{"compound": "Rh2Pd13", "space_group": "P-1", "system": "(100) surface, 9.0 Å film", "method": "HISS", "calculated band gap Eg [eV]": 0.00}
{"compound": "Cd₂MgSe₃", "space_group": "P1", "system": "substitutional bismuth impurity at the selenium site (BiSe) (site 1 of 6), 1 out of 12", "method": "PBEsol", "ΔE_sub [eV]": 2.98}